Computed values

Crystal & Space group & Case & Functional & Remark & Result \\
\hline
V3B4 & Immm & (112) surface, ending in B over VB & r²SCAN & - & displacement of surface boron atoms away from the middle of the slab -0.04 angstrom \\
lithium tetrabromogallate (LiGaBr4) & P21/c & (010) surface, top layer 2 Br (out of GaBr3), then GaBr (out of GaBr3), Br, Li, Li, Br and GaBr3 & r2SCAN+rVV10 & - & calculated surface gap 3.98 eV \\
rhombohedral LaAlO3 & R-3c & neutral La vacancy, La-rich & r²SCAN & - & unrelaxed defect formation energy 14.55 eV \\
intermetallic MgAg2In & Fm-3m & (111) surface, top layer Ag, then Mg & r²SCAN & - & work function 3.92 eV \\
zinc monoxide (ZnO) & - & interstitial gallium diffusion, q=+3 & CCSD(T) embedded in RPA+ & In r2SCAN a form with the displaced host atom further from the guest, or the host further rearranged, lies up to 0.3 eV below the lowest compact form; this method missed its lab check & migration energy within the (0 0 1) plane 1.49 eV \\
stannite-type CZGeSe & - & aluminum at the zinc position (AlZn), in the growth limit that most favours this defect & r2SCAN with HSE06 band edges & - & defect formation energy of the +1 charge state for EF at the valence band edge 0.02 eV; defect formation energy of the 0 charge state for EF at the valence band edge 0.82 eV \\
yttrium cobalt germanide (YCoGe) & Pnma & neutral yttrium vacancy (VY), Y-rich conditions & r²SCAN & - & ΔEf 3.48 eV \\
strontium zinc arsenide (Sr2Zn2As3) & C2/m & (010) surface, top layer Sr2Zn2As3, then Sr2Zn2As3, from the bulk band edges & r²SCAN & - & electron affinity 2.94 eV \\
Rb2GeS3 & C2/m & (001) surface, top layer S, then Rb & r2SCAN+rVV10 & - & E_surf 0.29 J/m² \\
In2AgAsS2 & I-4m2 & gadolinium at the silver position (GdAg) & HSE06 & further charges may be stable; 4f levels left out & charge-state transition level (1+/2+) referenced to the VBM 0.76 eV; charge-state transition level (1+/2+) under the CBM 0.04 eV; charge-state transition level (0/1+) referenced to the VBM 0.80 eV; donor ionization energy (0/1+) 0.00 eV \\
Sc4GeSe3 & I4/mmm & - & r²SCAN & - & heat of formation -1.66 eV atom⁻¹ \\
indium aluminum nitride (In3AlN4) & Cm & self-trapped electron polaron & r²SCAN & no self-trapped carrier was found & self-trapping energy 0.00 eV \\